Simulation summary

Within ωB97M-V//r2SCAN+rVV10, HfCl4 on fluorinated α-Al2O3(1-102) with a terminal F coverage of 8.2 nm⁻² and a bridging F coverage of 8.2 nm⁻² (molecularly adsorbed at 0.82 per nm²) (remark: not checked against measurements; partly dissociated, with a bond stretched by over 18%; the surface is metastable, as it has a lower form; at best metastable, as a reacted form is lower in r2SCAN+rVV10; a bond of the surface opens) is found to have an adsorption energy (negative if bound) of -1.91 eV.
The reaction MoCl5 → MoCl4* + Cl* at a full inhibitor layer of pyrrole (bound by pyrrole → C4H4N* + ½ H2; 4.6 per nm²), less one molecule per cell, on clean Mo(110) surface (1.54 nm² surface unit cell, gas-phase pressure of 10 Pa) was studied in transition-state theory on rev-vdW-DF2//r2SCAN+rVV10 (remark: not checked against measurements; other bonds change too; the inhibitors move aside, over an unknown barrier; the product can fall back, so it assumes a further step that takes 1 s; with estimated vibrations), where its log10 of the net rate per site in s⁻¹, ignoring competing reactions (250 °C) equals -0.6, its log10 of the net rate per site in s⁻¹, ignoring competing reactions (400 °C) equals -0.5 and its log10 of the net rate per site in s⁻¹, ignoring competing reactions (550 °C) equals -0.4.